1. SnCa2Ba in Cmcm, no. 63: DFT-HSE06 density of states within about 0.2 eV of the Fermi energy 0.214 states/eV per atom, Hill-averaged shear modulus GH 15.02 GPa, isotropic Young's modulus in the Voigt–Reuss–Hill (VRH) scheme 37.08 GPa, ν_VRH 0.234, speed of sound (longitudinal, polycrystalline) 3.551 km s⁻¹, transverse sound velocity vt of the polycrystalline aggregate 2.092 km s⁻¹
2. Pt7Y in Fm-3m, no. 225, using the ScPt7 cell parameters: MN12-SX (remark: doubtful) density of states within about 0.2 eV of the Fermi energy 0.706 states/eV per atom
3. Zr2HfS3Te3 in Cm, no. 8, (001) in-plane biaxial strain of -2.4%: rev-vdW-DF2 density of states within about 0.2 eV of the Fermi energy 0.225 states/eV per atom, E(ε) − E(0) 11.05 meV atom⁻¹, average in-plane stress (σxx + σyy)/2 (tensile > 0) -2.853 GPa
4. Ni2Ge in P63/mmc: v2-sregTM density of states within about 0.2 eV of the Fermi energy 0.613 states/eV per atom
5. La5P4Sb in C2/m, no. 12, (001) in-plane biaxial strain of -1%: DFT-PBEsol (remark: doubtful: the average over energy may be far from the value at the Fermi level itself, and can even change the other way) density of states within about 0.2 eV of the Fermi energy 0.173 states/eV per atom
6. HfPd2Te3Se3 in P3m1, on the lattice of PtPd2Te3Se3: DFT-PBEsol density of states within about 0.2 eV of the Fermi energy 0.440 states/eV per atom
7. LaIrGa5 in P4/mmm, on the lattice of LaCoGa5: DFT-PBEsol density of states within about 0.2 eV of the Fermi energy 0.291 states/eV per atom
8. SnPtSSe3 in P3m1: rev-vdW-DF2 density of states within about 0.2 eV of the Fermi energy 0.098 states/eV per atom
9. Ti5WCo4 in P4/mmm, at 4 GPa: optB86b-vdW density of states within about 0.2 eV of the Fermi energy 1.048 states/eV per atom
10. SnGe2STe2 in P-3m1, no. 164: DFT-HSE06 density of states within about 0.2 eV of the Fermi energy 0.010 states/eV per atom
11. Au5V4Nb in P4/mmm, no. 123: BEEF-vdW density of states within about 0.2 eV of the Fermi energy 1.275 states/eV per atom
12. Au3Cr in Pm-3m, no. 221, (001) in-plane biaxial strain of +1%: DFT-PBEsol density of states within about 0.2 eV of the Fermi energy 0.475 states/eV per atom, ⟨vF⟩ 4.926 10⁵ m/s, spin polarisation near the Fermi level 3.35 %, maximum local spin moment 3.686 μ_B, element-resolved orbital moment for the most magnetic element -0.034 μ_B, E(ε) − E(0) 1.026 meV atom⁻¹
13. NbMoCr3C2 in Cm, -2% uniaxial strain along [001]: HSEsol (remark: doubtful: the average over energy may be far from the value at the Fermi level itself, and can even change the other way) density of states within about 0.2 eV of the Fermi energy 0.404 states/eV per atom
14. Au2Pd6Cr in C2/m, no. 12: r2SCAN-L density of states within about 0.2 eV of the Fermi energy 1.122 states/eV per atom, spin polarisation near the Fermi level 39.03 %, maximum local spin moment 3.243 μ_B
15. AlMn in Pm-3m, no. 221, (001) in-plane biaxial strain of +2.4%: DFT (LDA) density of states within about 0.2 eV of the Fermi energy 0.943 states/eV per atom, ⟨vF⟩ 2.975 10⁵ m/s, spin polarisation near the Fermi level -78.95 %, maximum local spin moment 1.682 μ_B, E(ε) − E(0) 1.007 meV atom⁻¹, average in-plane stress (σxx + σyy)/2 (tensile > 0) 2.295 GPa; vs lab value: unstrained AlMn (τ, P4/mmm): ordered moment 1.94 μB (for Mn)
16. Ti3Co2Au3 in P-62m, +1.12% shear strain between [11-20] and [0001]: DFT-PBEsol density of states within about 0.2 eV of the Fermi energy 0.760 states/eV per atom, E(ε) − E(0) 0.354 meV atom⁻¹, tangential stress 0.701 GPa